Computed values

TiMoSi4 (C2/m), (001) surface, 7.1 Å film by PET-MAD-S 1.6 (machine-learned potential) => specific surface energy 1.56 J m-2
Nb3N(100) slab (Pnma), 8.2 Å film by DFT (r2SCAN) => specific surface energy 2.41 J m-2
AuAg4(110) slab (I4/m), 9.1 Å film by hybrid DFT (HSE06) (remark: doubtful: it includes the strain energy of another functional's geometry) => specific surface energy 0.92 J m-2
Sc2Ga3AlN6(010) slab (Cmmm), 12.8 Å film by TM (remark: doubtful: it includes the strain energy of another functional's geometry) => specific surface energy 1.02 J m-2
PdAg2(001) slab (Pnma), 18.1 Å film by optB88-vdW (remark: doubtful: it includes the strain energy of another functional's geometry) => specific surface energy 1.20 J m-2
TaPd2(100) slab (Immm), 7.1 Å film by rev-vdW-DF2 (remark: doubtful: it includes the strain energy of another functional's geometry) => specific surface energy 2.54 J m-2
HfPd2Cu(110) slab (P4/mmm), 9.4 Å film by PET-OMat-S (machine-learned potential) => specific surface energy 1.36 J m-2
V3W3Mo2(010) slab (Immm), 10.9 Å film by PET-OMat-S (machine-learned potential) => specific surface energy 2.92 J m-2